Simulation summary

Task: estimate the PBEsol result for Sn₂GeSi (space group P3m1, no. 156).
Answer: E_form 0.18 eV atom⁻¹

Task: estimate the LDA result for indium copper oxide (InCu₃O₂) (space group R3̄m, no. 166) (remark: doubtful: it includes the strain energy of another functional's geometry).
Answer: E_form -0.51 eV atom⁻¹

Q: What does MACE-MPA-0 (machine-learned potential) give for Cd2Al4S7O (space group R3m)?
A: The E_form is -1.07 eV atom⁻¹.

Q: What does PBE+D3(BJ) give for calcium silver phosphide (CaAgP) (space group P6̄2m, no. 189) (remark: doubtful: it includes the strain energy of another functional's geometry)?
A: The E_form is -0.84 eV atom⁻¹.

Q: What does r2SCAN give for intermetallic WAu₃ (space group Fm3̄m, no. 225)?
A: The E_form is 0.59 eV atom⁻¹.

Task: estimate the PBEsol result for Ca₃Ag₃SbP₂ (space group P6̄2m, no. 189).
Answer: E_form -0.76 eV atom⁻¹

Task: estimate the PET-MAD-S 1.6 (machine-learned potential) result for cubic potassium borohydride (space group F4̄3m, no. 216).
Answer: E_form -0.42 eV atom⁻¹
As measured, it has a formation enthalpy of -227 kJ/mol (cubic, 298 K).

Task: estimate the PBE result for fergusonite LaNbO4 (space group C2/c) (remark: doubtful: it includes the strain energy of another functional's geometry).
Answer: E_form -3.19 eV atom⁻¹